DFT results

Ni8Ga2Sb (C2/m) by PET-OMat-S (machine-learned potential) -> G_Hill 53.98 GPa, VRH Young's modulus 146.0 GPa, Poisson's ratio (Hill) 0.352, longitudinal sound speed in the polycrystalline material 5.100 km s⁻¹, transverse wave speed cT in a polycrystalline solid 2.434 km s⁻¹, Debye temperature from elastic constants 354.9 K
ZnK4AsP (R3m) by revTPSS -> E_f -0.4 eV atom⁻¹
Al2InZn2, film with its surfaces parallel to the (100) planes, thickness ≈ 10 Å, indices referred to the ordered cell, Mg substituted for the outermost In by DFT-r2SCAN -> calculated Eg 0.0 eV
Ga3AuHf3 (100) (C2/m), 9.6 Å thick film by DFT-r2SCAN -> near-Fermi-level density of states (DOS, window half-width ≈ 0.2 eV) 0.680 states/eV per atom
ZnSnS2 (P63mc) by DFT-HSE06 -> calculated largest energy gap near the Fermi level 0.981 eV, calculated E_LUMO − E_HOMO 0.981 eV
β-Mn-type Al2Mo3C by WC (remark: doubtful: it includes the strain energy of another functional's geometry) -> E_f -0.2 eV atom⁻¹
Sn3AuPt4Ca2 (P-4m2), neutral Ca on the Sn site (5-fold site), supercell size: 30 atoms by r²SCAN+rVV10 -> near-Fermi-level density of states (DOS, window half-width ≈ 0.4 eV) 0.385 states/eV per atom
NbCu2KSe4 (Pm), As at the Se position (next to 1 Cu and 1 Nb), sublattice concentration 1/16 by DFT-r2SCAN -> net magnetic moment of the simulation cell (spin only) 1 Bohr magnetons, maximum local spin moment 0.274 Bohr magnetons
HfZrN2O (I4mm), neutral O vacancy, 25-atom cell, from the pure elements by MACE-MPA-0 (machine-learned potential) -> defect formation enthalpy ΔHf 6.5 eV
Mg2RuH6 (Fm-3m), (111) surface, 11.4 Å film by HSE12 -> calculated minimum direct band gap 4.978 eV
Ni3CoGe2Si2 (Amm2), neutral Si vacancy (10-fold site), supercell size: 32 atoms by r²SCAN+SOC -> near-Fermi-level density of states (DOS, window half-width ≈ 0.4 eV) 0.438 states/eV per atom
β-TaNO (P21/c), (100) surface, 4.9 Å film by DFT-HSE06 -> avg. NN distance rNN 1.948 Å, separation of the film's two opposite outermost atomic planes 4.120 Å, shortest interatomic distance d_min 1.886 Å
Ba2CaReO6 (Fm-3m), La substituting for Ba, 1 in 8 by OFR2 (remark: doubtful: it includes the strain energy of another functional's geometry) -> energy of substitution -0.5 eV
InZr3 (10-10) (P63/mmc), 10.8 Å thick film by DFT (LDA) -> near-Fermi-level density of states (DOS, window half-width ≈ 0.2 eV) 1.000 states/eV per atom
CuSr2O2Br (11-20) (R-3m), 6.0 Å thick film by DFT-HSE06 -> electron affinity χ 1.5 eV
Ir4RhAl5 (P4/mmm) by DFT-r2SCAN -> unit-cell edge length a 2.993 Å, c-axis length 14.93 Å, density 12.50 g/cm³, avg. NN distance rNN 2.585 Å, shortest interatomic distance d_min 2.574 Å
SnTaZrSe6 (Cm), two-dimensional crystal, 2 monolayers by HSE06+D3(BJ) (remark: doubtful) -> vacuum work function 5.4 eV
SrRhO4 (C2/c) by DFT-HSE06 -> maximum local spin moment 1.340 Bohr magnetons
Ti6Al2O (P-3m1), (10-10) surface, 9.9 Å film by SCAN -> vacuum work function 4.1 eV
Sb2SSeTe, two-dimensional crystal by DFT-PBEsol (remark: doubtful) -> E_vac − E_VBM 5.4 eV
Zr2MoN3 (P21/m) by rev-vdW-DF2 -> near-Fermi-level density of states (DOS, window half-width ≈ 0.4 eV) 0.370 states/eV per atom
ZnBe2Se3 (010) (Cc), 11.3 Å thick film by DFT-r2SCAN -> electron affinity χ 3.0 eV
Ta2MoFe (Fm-3m) by EAM (force field) -> longitudinal sound speed in the polycrystalline material 4.354 km s⁻¹, transverse wave speed cT in a polycrystalline solid 2.058 km s⁻¹, Debye temperature from elastic constants 276.9 K
Al5As3Sb2 (Cm) by WC -> calculated largest energy gap near the Fermi level 0.647 eV, calculated E_LUMO − E_HOMO 0.647 eV
Cu2PdSe4 (Imma), neutral Se vacancy (next to 2 Cu and 2 Pd), supercell size: 28 atoms by rev-vdW-DF2 -> near-Fermi-level density of states (DOS, window half-width ≈ 0.4 eV) 0.598 states/eV per atom
Ag6Au8Pt (R-3), neutral Au vacancy (next to 6 Ag and 7 Au), 30 atoms per supercell, pure elements as reference by DFT-PBEsol -> defect formation enthalpy ΔHf 0.7 eV
AuCu (R-3m) by DFT-PBEsol -> near-Fermi-level density of states (DOS, window half-width ≈ 0.2 eV) 0.310 states/eV per atom, mean magnitude of the group velocity on the Fermi surface 11.04 10⁵ m/s
CsBr, film with its surfaces parallel to the (10-10) planes, thickness: approx. 13 Å by N12 -> calculated Eg 3.4 eV
ZnPbTi4N2 (P-6m2), neutral N vacancy, 32-atom cell by optB88-vdW -> near-Fermi-level density of states (DOS, window half-width ≈ 0.4 eV) 0.667 states/eV per atom
famatinite-type Cu3SbSe4, Re at the Sb position, sublattice concentration 1/4 by SevenNet-0 (machine-learned potential) -> energy of substitution 0.7 eV
CaGe2O5 (Pbam), Mn at the Ca position, sublattice concentration 1/4 by DFT-HSE06 -> energy of substitution 3.1 eV
AlGaCu2Pd2Zr2 (P-4m2) by DFT-r2SCAN -> unit-cell edge length a 4.454 Å, c-axis length 6.351 Å